Computed values

Within DFT-r2SCAN, Ti2V3C4 (C2/m) is found to have a V d-band centre (occupied states only) of -3.32 eV.